trigonal FrLi₃S₂ in No. 164, +2% equibiaxial strain in (101̄0); DFT (r2SCAN); c-axis lattice parameter: 6.705 Å; theoretical density: 2.476 g/cm3; average nearest-neighbor distance: 2.506 Å; shortest S–neighbor distance in the first coordination shell: 2.230 Å; maximum first-shell bond length around sulfur: 2.232 Å
trigonal Sn₂Si₃C₄Ge in No. 156, under uniaxial strain of -0.5% in the [112̄0] direction; DFT-PBEsol; lowest zone-centre optic mode frequency (negative when imaginary): 67.64 cm⁻¹
rhombohedral CaLa₂Ir in No. 160, at a pressure of 2 GPa; DFT-PBEsol; lowest zone-centre optic mode frequency (negative when imaginary): 62.96 cm⁻¹
rhombohedral Cu₆SnWSe₇S in No. 160; DFT (r2SCAN); mh* (harmonic average over directions): 0.313 m0; highest zone-center phonon frequency of the computed cell: 302.6 cm⁻¹; formation energy referenced to the F4̄3m phases of Cu₆SnWSe₈ and Cu₆SnWS₈: 5.989 meV atom⁻¹
monoclinic Cd₂HfO₄ in No. 12; HISS+SOC; calculated minimum direct energy gap: 4.189 eV
orthorhombic BaSrCdAs₂ in No. 36, -3% biaxial (001) strain at constant perpendicular cell length; PET-OMat-S (machine-learned potential); lowest zone-centre optic mode frequency (negative when imaginary): 61.85 cm⁻¹
tetragonal Ti₂NbIr in No. 131; DFT-PBEsol; bulk modulus: 202 GPa
orthorhombic TiIrRhPt in No. 47; DFT-PBEsol; average DOS within approximately ±0.4 eV of the Fermi level: 0.547 states/eV per atom; highest zone-center phonon frequency of the computed cell: 253.6 cm⁻¹; formation energy referenced to the P4/mmm phases of TiIrPt₂ and TiIrRh₂: -39.99 meV atom⁻¹
rhombohedral Bi₃SbSe₂Te₄ in No. 160, under uniaxial strain of +1.5% in the [11̄00] direction; PET-OMat-S+D3(BJ) (machine-learned potential); lowest zone-centre optic mode frequency (negative when imaginary): 19.81 cm⁻¹
LaIn2Al in P4/mmm; DFT-PBEsol; elastic stiffness constant C33: 108.4 GPa; elastic stiffness constant C44: 40.04 GPa; ħω_p (directional average): 5.792 eV; intraband plasma energy for polarisation parallel to the basal plane: 5.961 eV; c-axis Drude plasma frequency: 5.439 eV; directionally averaged resistivity–mean free path product: 11.65 10⁻¹⁶ Ω m²
monoclinic HfZrTiSe₆ in No. 8; HSE06+D3(BJ); volume: 23 A^3/atom
rhombohedral SnPb₃S₃Se in No. 160; DFT (r2SCAN); E_f: -0.6 eV atom⁻¹
orthorhombic SnO₂ in No. 70; PET-OMAD-S (machine-learned potential); polycrystalline shear modulus in the Voigt-Reuss-Hill approximation: 44.68 GPa; aggregate Young's modulus Y (VRH): 122.0 GPa; highest zone-center phonon frequency of the computed cell: 719.3 cm⁻¹; isotropic Poisson ratio (VRH): 0.365; polycrystalline longitudinal sound velocity: 5.888 km s⁻¹; isotropic aggregate VS: 2.711 km s⁻¹; vs experimental value: SnO2 (P42/mnm): Young's modulus 263 GPa (298 K), Poisson's ratio 0.29 (298 K); SnO2 (cassiterite (rutile structure), P42/mnm): shear modulus 101.8 GPa (298 K, isotropic average); SnO2 (rutile, P42/mnm): longitudinal speed of sound 6.91 km/s (polycrystal), transverse speed of sound 3.84 km/s
Be2SiCN4 in I212121; PET-MAD-S 1.6 (machine-learned potential); E_f: -0.8 eV atom⁻¹
triclinic ScBiS₂ in No. 1; DFT (r2SCAN) (remark: doubtful); static dielectric constant ε0: 21
tetragonal PdAuAgIn in No. 119, -3.6% equibiaxial strain in (100); r2SCAN+SOC; calculated band gap: 0.0 eV
orthorhombic Al₄NP₃ in No. 38; DFT (r2SCAN); E_f: -0.7 eV atom⁻¹
Zr3P2O3 in Cmcm; SevenNet-l3i5 (machine-learned potential); E_f: -2.1 eV atom⁻¹
orthorhombic ordered AlP₀.₇₅As₀.₂₅ in No. 25; AM05 (remark: doubtful: it includes the strain energy of another functional's geometry); E_f: -0.5 eV atom⁻¹
CrB-type YGe; optB88-vdW+SOC; average DOS within approximately ±0.2 eV of the Fermi level: 0.525 states/eV per atom
tetragonal KN3 in I4/mcm, -3% uniaxial strain along [100]; r2SCAN+D3(BJ); strain energy: 2.328 meV atom⁻¹; uniaxial stress (tension positive): -1.387 GPa
ilmenite-type ZnSiO3 in R-3; DFT-PBEsol; E_f: -2.3 eV atom⁻¹; vs experimental value: ZnSiO3 (phase not stated): formation enthalpy -306.95 kcal/mol (298 K)
monoclinic GeSnS₃Se in No. 6; HSE06+D3(BJ); calculated band gap: 1.1 eV
hexagonal Fe₃Zn in No. 187; DFT-PBEsol; volume: 11 A^3/atom
orthorhombic BaAu₂SnTe₄ in No. 23; hybrid DFT (HSE06); E_f: -0.7 eV atom⁻¹
orthorhombic Ga₃AsS₂ in No. 71; MS-PBEl; volume: 18 A^3/atom
TaPt in P4/mmm; SCAN (remark: doubtful: it includes the strain energy of another functional's geometry); E_f: -0.8 eV atom⁻¹
orthorhombic PbCd₂S₃ in No. 44, under uniaxial strain of +3% in the [001] direction; DFT-PBEsol; strain energy: 1.252 meV atom⁻¹; uniaxial stress (tension positive): 0.516 GPa
tetragonal CoCu₅ in No. 123; r2SCAN+rVV10; magnetic moment: 0.3 μB per atom
tetragonal K₂LiIrCl₆ in No. 87; optB88-vdW; mh* (harmonic average over directions): 3.364 m0
Ag3AuO2 in R-3m; hybrid DFT (HSE06); E_f: -0.1 eV atom⁻¹
orthorhombic ordered Sn₀.₅Si₀.₁₂₅Ge₀.₃₇₅ in No. 25, +2.25% shear, axes [001] and [100]; HSEsol; strain energy: 1.915 meV atom⁻¹; tangential stress: 0.993 GPa